bare cubic TaN(100), distorted, surface Ta atom (bonded to 5 N, and to F of the adsorbate; 0.7 Å below the adsorbate-free surface's top heavy atom) beside intact adsorbed CHF3, coverage 0.65 per nm² by r2SCAN+rVV10 (remark: the thin slab distorts; the surface is metastable, as it has a lower form) -> d_min(Ta–N) 2.15 Å, longest Ta–N bond length 2.30 Å, tantalum–fluorine bond distance to the adsorbate 2.47 Å
clean NiSi(010) (Pnma setting, b the shortest axis), Ta atom (bonded to 5 N) of intact adsorbed Ta(NMe2)5, adsorbed at an areal density of 0.44/nm² by r2SCAN+rVV10 (remark: the thin slab distorts; the surface is metastable, as it has a lower form; at best metastable, as a reacted form is lower) -> d_min(Ta–N) 1.94 Å, longest Ta–N bond length 2.21 Å, height relative to the topmost heavy atom of the surface before adsorption 3.7 Å